Calculated properties

Compound & Space group & Case & measured & Functional & Remark & Result \\
\hline
Ag$_{2}$AlF$_{5}$ & - & (010)-oriented film, around 14 Å in thickness, indices relative to the ordered structure's axes & - & r²SCAN & - & computed minimum direct band gap 1.379 eV \\
CdZn$_{2}$Se$_{3}$ & Cc & (010) surface, t$_{film}$ = 12.3 Å & - & HSE & - & E$_{vac}$ − E$_{VBM}$ 6.25 eV \\
InSb-I & - & Ta$_{In}$, sublattice concentration 1/16 & undoped InSb (cubic, F-43m): band gap 0.18 eV (300 K) & HSE & doubtful: a hybrid seldom loses a moment, so this one has probably kept a false state from its start & computed widest gap in the density of states around E$_{F}$ 0.457 eV; cell spin magnetic moment 0.000 μ_B; maximum site-projected spin moment 0.000 μ_B \\
SnAs & R3m & 2D slab, 3 monolayers & - & LDA & doubtful & E$_{vac}$ − E$_{VBM}$ 4.64 eV \\
SrAc$_{2}$S$_{2}$H$_{4}$ & I4/mmm & (100) surface, t$_{film}$ = 8.3 Å & - & HSE & - & conduction band minimum below the vacuum level 2.13 eV \\
Pd$_{2}$B & Pnnm & Ni$_{Pd}$, 12.5% Ni substitution & - & GGA-PBEsol & - & DOS near E$_{F}$ (about ±0.4 eV) 0.283 states/eV per atom \\
Sc$_{2}$CoSi$_{2}$ & C2/m & (010) surface, t$_{film}$ = 5.9 Å & - & GGA-PBEsol & - & DOS near E$_{F}$ (about ±0.2 eV) 0.967 states/eV per atom \\
Ba$_{9}$SrCa$_{2}$ & P4/mmm & neutral Ba$_{Ca}$, simulation box of 24 atoms & - & GGA-PBEsol & - & DOS near E$_{F}$ (about ±0.4 eV) 1.391 states/eV per atom \\
NbCo3 & R-3m & (0001) surface, 8.2 Å film & - & r²SCAN & - & DOS near E$_{F}$ (about ±0.2 eV) 0.785 states/eV per atom; DOS spin polarization near E$_{F}$ -38.71 %; maximum site-projected spin moment 1.438 μ_B \\
Ba$_{3}$Ga$_{2}$Ge$_{2}$ & Immm & (010) surface, t$_{film}$ = 5.0 Å & - & HSE & doubtful: it includes the strain energy of another functional's geometry & γ$_{surf}$ 0.66 J/m^2 \\
InTeS & P2$_{1}$/c & (110) surface, t$_{film}$ = 8.4 Å & - & r²SCAN & - & mean nearest-neighbor separation 2.610 Å; vertical distance between the film's topmost and bottommost nuclei 6.739 Å; shortest interatomic contact 2.496 Å \\
LaScGeO$_{5}$ & C2/c & - & - & HSE & - & cell parameter a 6.891 Å; b-axis length 9.279 Å; unit cell dimension c 7.297 Å \\
MgLaSn & I4/mmm & neutral V$_{La}$, 30-atom host supercell, chemical potentials taken from the elemental phases & - & GGA-PBEsol & - & energy of formation 3.44 eV \\
Ba$_{2}$GeTe$_{2}$F$_{2}$ & P$\bar{4}$m2 & Sb$_{Te}$, sublattice concentration 1/8 & - & GGA-PBEsol & - & computed widest gap in the density of states around E$_{F}$ 0.215 eV; computed HOMO-LUMO gap 0.000 eV \\
CuPSe & Pnma & (001) surface, t$_{film}$ = 8.0 Å & - & HSE & - & DOS near E$_{F}$ (about ±0.2 eV) 0.482 states/eV per atom \\
Ti4FeRh & P4/mmm & (110) surface, 6.4 Å film & - & vdW-DF2 & - & workfunction 4.34 eV \\
4Ha-NbSe$_{2}$ & - & Te$_{Se}$ (site 3 of 4), sublattice concentration 1/24 & - & rev-vdW-DF2 & - & DOS near E$_{F}$ (about ±0.4 eV) 0.751 states/eV per atom \\
TiP4 & Cmmm & - & - & HSE & - & computed VBM–CBM gap 0.00 eV \\
RbAlSbH & R3m & - & - & HSE & - & computed VBM–CBM gap 2.44 eV \\
RhCuZn$_{6}$ & Pmm2 & - & - & r²SCAN+SOC & - & DOS near E$_{F}$ (about ±0.4 eV) 0.283 states/eV per atom \\
Nb$_{2}$W$_{2}$S$_{5}$Te$_{3}$ & Pm & Ta$_{Nb}$ (4-fold site), sublattice concentration 1/4 & - & rVV10 & - & cell parameter a 5.946 Å; b-axis length 3.418 Å; unit cell dimension c 13.22 Å; ⟨d⟩ from the doped site to its 4 NNs 2.466 Å; ΔV$_{atom}$/V$_{atom}$ -0.030 % \\
InAl$_{2}$P$_{2}$Sb & I$\bar{4}$m2 & (100) surface, t$_{film}$ = 6.2 Å & - & r²SCAN & - & conduction band minimum below the vacuum level 4.83 eV \\
Nb$_{4}$Ru$_{5}$Co & C2/m & - & - & r²SCAN & - & DOS near E$_{F}$ (about ±0.4 eV) 0.614 states/eV per atom \\
LuMn$_{2}$C$_{2}$ & Fddd & - & - & SG4 & - & DOS near E$_{F}$ (about ±0.4 eV) 0.729 states/eV per atom \\